Simulation summary

compound; system; functional; remark; energy relative to the wurtzite phase [meV per formula unit]
GaN:Sr,Zr (12.5 and 12.5 cat%, respectively), layered hexagonal structure with the layers fixed flat; fully relaxed, single Ga₃₆Sr₆Zr₆N₄₈ SQS; DFT (PBEsol); not checked against measurements; 300.0
zinc-blende-type AlN alloyed with Ga and Y at cation fractions of 12.5% and 12.5%, respectively; fully relaxed, single Al₃₆Ga₆Y₆N₄₈ SQS; r2SCAN+rVV10; not checked against measurements; 46.6
zinc-blende-type AlN alloyed with Be and Sn at cation fractions of 4.17% and 4.17%, respectively; fully relaxed, single Al₄₄Be₂Sn₂N₄₈ SQS; r2SCAN+rVV10; not checked against measurements; 53.1
zinc-blende-type Al₀.₇₅Sc₀.₂₅N alloyed with Mg and Hf at cation fractions of 4.17% and 4.17%, respectively; fully relaxed, single Al₃₂Sc₁₂Hf₂Mg₂N₄₈ SQS; DFT (r2SCAN); not checked against measurements; 114.8
AlN:Sr,Zr (12.5 and 12.5 cat%, respectively), layered hexagonal structure with the layers fixed flat; fully relaxed, single Al₃₆Sr₆Zr₆N₄₈ SQS; DFT (PBEsol); not checked against measurements; 163.6
zinc blende GaN doped with 8.33% Cr on the cation sites; fully relaxed, single Ga₄₄Cr₄N₄₈ SQS; DFT (r2SCAN); not checked against measurements; 3.1
BeO:Zn (4.17 cat%), layered hexagonal structure with the layers fixed flat; fully relaxed, single Be₄₆Zn₂O₄₈ SQS; DFT-LDA; not checked against measurements; 326.2
cubic rocksalt (B1) GaN with lithium and zirconium substituting 8.33% and 16.7% of the cations, respectively; fully relaxed, single Ga₃₆Zr₈Li₄N₄₈ SQS; DFT-LDA; the same calculation in r2SCAN+rVV10 missed its lab check; 437.9
cubic rocksalt (B1) GaN with lithium and tantalum substituting 8.33% and 8.33% of the cations, respectively; fully relaxed, single Ga₄₀Li₄Ta₄N₄₈ SQS; DFT-LDA; the same calculation in r2SCAN+rVV10 missed its lab check; 511.6
NaCl-type GaN with Fe substituting 4.17% of the cations; fully relaxed, single Ga₄₆Fe₂N₄₈ SQS; DFT (PBEsol); "the same calculation in r2SCAN+rVV10 missed its lab check; a structure wasn't relaxed in its final electronic state"; 826.4
zinc-blende-type GaN alloyed with Li and Si at cation fractions of 12.5% and 25%, respectively; fully relaxed, single Ga₃₀Si₁₂Li₆N₄₈ SQS; DFT-LDA; not checked against measurements; 41.8
zinc-blende-type AlN alloyed with In and Y at cation fractions of 12.5% and 12.5%, respectively; fully relaxed, single Al₃₆In₆Y₆N₄₈ SQS; DFT-LDA; not checked against measurements; 52.9
cubic rocksalt (B1) GaN with magnesium and tantalum substituting 8.33% and 4.17% of the cations, respectively; fully relaxed, single Ga₄₂Mg₄Ta₂N₄₈ SQS; DFT (PBEsol); the same calculation in r2SCAN+rVV10 missed its lab check; 681.6
AlN:Ga,La (12.5 and 12.5 cat%, respectively), layered hexagonal structure with the layers fixed flat; fully relaxed, single Al₃₆Ga₆La₆N₄₈ SQS; HSE06 on r2SCAN+rVV10 geometries; not checked against measurements; 304.0
cubic rocksalt (B1) GaN with zinc and tin substituting 16.7% and 16.7% of the cations, respectively; fully relaxed, single Ga₃₂Zn₈Sn₈N₄₈ SQS; DFT (PBEsol); the same calculation in r2SCAN+rVV10 missed its lab check; 672.7
ZnO:Na,In (8.33 and 8.33 cat%, respectively), layered hexagonal structure with the layers fixed flat; fully relaxed, single Zn₄₀Na₄In₄O₄₈ SQS; HSE06 on r2SCAN+rVV10 geometries; not checked against measurements; 83.2
NaCl-type ZnO with Co substituting 16.7% of the cations; fully relaxed, single Zn₄₀Co₈O₄₈ SQS; DFT (PBEsol); "the same calculation in r2SCAN+rVV10 missed its lab check; a structure has almost no gap, so the k-mesh may be too coarse"; 191.7
layered hexagonal (held flat) GaN with Mg on 8.33% of the cation sites and Sn on 8.33% of the cation sites; stress-free, one quasi-random Ga40Mg4Sn4N48 cell; r2SCAN+rVV10; not checked against measurements; 400.8
zinc-blende-type AlN alloyed with Li and Hf at cation fractions of 4.17% and 8.33%, respectively; fully relaxed, single Al₄₂Hf₄Li₂N₄₈ SQS; DFT (PBEsol); not checked against measurements; 83.1
cubic rocksalt (B1) AlN with indium and lutetium substituting 4.17% and 4.17% of the cations, respectively; fully relaxed, single Al₄₄In₂Lu₂N₄₈ SQS; DFT (r2SCAN); the same calculation in r2SCAN+rVV10 missed its lab check; 394.7
layered hexagonal (held flat) GaN with Ca on 33.3% of the cation sites and Nb on 16.7% of the cation sites; stress-free, one quasi-random Ga24Ca16Nb8N48 cell; DFT (PBEsol); not checked against measurements; 97.5
rock-salt Zn₀.₆₇Mg₀.₃₃O with 4.17% Sn substitution and 4.17% compensating cation vacancies (both per cation site); fully relaxed, single Zn₂₈Mg₁₆Sn₂O₄₈ SQS; DFT (r2SCAN); the same calculation in r2SCAN+rVV10 missed its lab check; -1.2
cubic rocksalt (B1) GaN with magnesium and tantalum substituting 16.7% and 8.33% of the cations, respectively; fully relaxed, single Ga₃₆Mg₈Ta₄N₄₈ SQS; DFT (PBEsol); the same calculation in r2SCAN+rVV10 missed its lab check; 510.6
rock-salt ZnO with 4.17% Ce substitution and 4.17% compensating cation vacancies (both per cation site); fully relaxed, single Zn₄₄Ce₂O₄₈ SQS; r2SCAN+rVV10; this method missed its lab check; 120.3